{"formula": "MoWTa", "sg": "Fmm2", "case": "-1.5% biaxial strain in the (001) plane", "xc": "PBE", "maximum first-shell bond length around tungsten [Å]": 2.818, "out-of-plane strain ε_⊥ for the (001) orientation [%]": 1.430}
{"formula": "tetragonal PdO", "sg": "P42/mmc", "xc": "PET-OMat-S (machine-learned potential)", "lowest optical-branch frequency at the BZ center (negative for an imaginary mode) [cm⁻¹]": 159.4}
{"formula": "B2 PtAl", "sg": "Pm-3m", "xc": "MACE-MPA-0 (machine-learned potential)", "cell volume per atom [A^3/atom]": 14.6}
{"formula": "VHfSi2", "sg": "Pmmm", "xc": "PBE", "cell volume per atom [A^3/atom]": 15.3}
{"formula": "ZrAl2Ba3O8", "sg": "Cm", "xc": "PBEsol", "formation enthalpy [eV per atom]": -3.05}
{"formula": "Mg2SnGeO6", "sg": "R3", "xc": "LDA", "electron effective mass m* [m_e]": 0.33}
{"formula": "AlB2N2As", "sg": "Cm", "xc": "rVV10", "cell volume per atom [A^3/atom]": 14.5}
{"formula": "GaInAsP", "sg": "Cm", "xc": "PBEsol", "cell volume per atom [A^3/atom]": 24.0}
{"formula": "MoW2NbS8", "sg": "P3m1", "case": "+1.6% biaxial strain in the (0001) plane", "xc": "PBE+D3(BJ)", "remark": "doubtful", "density of states within about 0.4 eV of the Fermi energy [states/eV per atom]": 0.189}
{"formula": "rock-salt strontium oxide", "case": "-2% uniaxial strain along [001]", "xc": "SCAN", "elastic strain energy [meV per atom]": 3.971, "uniaxial stress σ (positive in tension) [GPa]": -3.768}
{"formula": "Mo2W", "sg": "I4/mmm", "xc": "PBE", "cell volume per atom [A^3/atom]": 15.9}
{"formula": "zirconium germanate (ZrGeO4)", "sg": "I-4m2", "xc": "PBEsol", "calculated E_g (direct) [eV]": 3.350}